Calculated properties

Hf(NMe2)4 adsorbed on Mo(110), with half a layer of O in threefold hollows (2×1) (adsorbed as the whole molecule, 0.89 per square nanometre) was studied in r2SCAN+rVV10 (remark: partly dissociated, with a bond stretched by over 18%; at best metastable, as a reacted form is lower in r2SCAN+rVV10), where its shortest bond from adsorbate N to surface Mo equals 2.30 Å, its shortest bond from adsorbate Hf to surface O equals 2.18 Å, its largest change in Hf-N bond length on adsorption equals 0.417 Å, its largest change in C-N bond length on adsorption equals 0.043 Å and its largest change in C-H bond length on adsorption equals -0.010 Å.
the gas-phase dissociative electron attachment e⁻ + furan → C4H3O⁻ (SMILES [c]1ccoc1) + H was studied in ωB97M-V//ωB97X-D3(BJ) (remark: not checked against measurements), where its thermochemical threshold energy at 0 K equals 3.50 eV.